First-principles data

Compound, Space group, System, Theory, Remark, Result, experiment
RhRu3, #25, -, HISS, -, density of states within about 0.2 eV of the Fermi energy 0.700 states/eV per atom; Fermi-surface average of vF 6.208 10⁵ m/s, -
1T-tin diselenide, #164, +1.5% uniaxial strain along [1-100], DFT (LDA), -, theoretical bandgap energy 0.41 eV, unstrained SnSe2 (P-3m1): band gap = 1.0 eV
ordered MnAl0.5In1.5, #69, -, PET-OMat-S (machine-learned potential), doubtful: the cell and its end members may not have kept one structure, "E_mix (ref. MnAl2 and MnIn2, both P4/mmm) 62.84 meV atom⁻¹", -
Pd5PtGe3, Amm2, -, hybrid DFT (HSE06), -, theoretical bandgap energy 0.00 eV, -
PdPt2Al3, P4/mmm, -, OFR2, -, volume per atom 14.2 Å³/atom, -
Cs4H4S2TeSe, #8, -, GW (G0W0@r2SCAN), -, theoretical bandgap energy 5.07 eV, -
BeHg3Te4, P-4m2, -, PBEsol+D3(BJ), -, volume per atom 29.9 Å³/atom, -
CuRb3I2, #71, on the lattice of Rb3AuI2, hybrid DFT (HSE06), -, average distance from each atom to its closest neighbor 3.663 Å; average nearest-neighbor distance at the 6-coordinate Cu site 3.656 Å, -
Al2In2GaN5, R-3m, -, DFT-PBEsol, -, elastic stiffness coefficient c13 91.68 GPa; elastic stiffness coefficient c33 481.2 GPa; elastic stiffness coefficient c44 119.2 GPa; νH 0.246; longitudinal sound speed in the polycrystalline material 7.553 km s⁻¹; polycrystalline transverse sound velocity 4.381 km s⁻¹, -
Sr3WO6, C2/m, -, r2SCAN+D3(BJ)-ATM, -, average electronic part of the relative permittivity 3.922; directionally averaged long-wavelength refractive index 1.980, -
Zr2HfCN2, #107, -, hybrid DFT (HSE06), doubtful: it includes the strain energy of another functional's geometry, heat of formation -1.61 eV atom⁻¹, -
tantalum carbide (TaC), #63, on the lattice of TaB, DFT-PBEsol, -, density of states within about 0.2 eV of the Fermi energy 0.499 states/eV per atom; Fermi-surface average of vF 6.436 10⁵ m/s, -
ordered Mg0.5Hg0.5Si0.5Ge0.5As2, #82, -, DFT (r2SCAN), -, heat of formation -0.21 eV atom⁻¹, -
Heusler InNi2Mg, -, -, DFT (r2SCAN), -, density of states within about 0.2 eV of the Fermi energy 0.595 states/eV per atom; Fermi-surface average of vF 5.694 10⁵ m/s; isotropically averaged Drude plasma energy 6.642 eV; orientation-averaged ρλ product 7.564 10⁻¹⁶ Ω m², -
CuIr2Ti, #123, -, SCAN+rVV10, -, volume per atom 13.3 Å³/atom, -
ZnCu2Pd2, #139, on the lattice of Pd2Au2Zn, DFT (r2SCAN), -, density of states within about 0.2 eV of the Fermi energy 0.295 states/eV per atom, -